First-principles data

According to AM05, Ge substituting for Si (site 2 of 3) in Mg9Si5 (space group P63/m) (1 in 10) (remark: doubtful: it includes the strain energy of another functional's geometry) has a ΔE_sub of -0.3 eV. At the HSE06 level, a Sb_Te center in rhombohedral Ge7S2Se4Te (space group R3m) (1 of 4 replaced) shows a ΔE_sub of 0.7 eV. According to HSE06, Ag substituting for Cu in CuAl7 (space group P4/mmm) (1 in 8) has a ΔE_sub of 0.4 eV. According to r²SCAN, a Se_S center (site 1 of 3) in orthorhombic Ag2CdSiS4 (space group Pmn21) (1 of 16 replaced) has a ΔE_sub of 0.3 eV. At the HSE06 level, a Si_As center (site 6 of 6) in monoclinic In2Ga2PAs3 (space group Pm) (1 of 12 replaced) (remark: doubtful: it includes the strain energy of another functional's geometry) shows a ΔE_sub of 1.8 eV. At the LDA level, Cl substituting for S (site 3 of 5) in Zr2Sn3S5Se5 (space group P3m1) (1 in 15) (remark: doubtful: it includes the strain energy of another functional's geometry) shows a ΔE_sub of -0.5 eV. According to optPBE-vdW, a Zn_Ag center in orthorhombic AgCu4AuSn2 (space group Amm2) (1 of 4 replaced) (remark: doubtful: it includes the strain energy of another functional's geometry) has a ΔE_sub of -0.1 eV. According to r²SCAN, a Se_Te center in tetragonal RbK2TeH (space group P4/mmm) (1 of 8 replaced) has a ΔE_sub of 0.1 eV.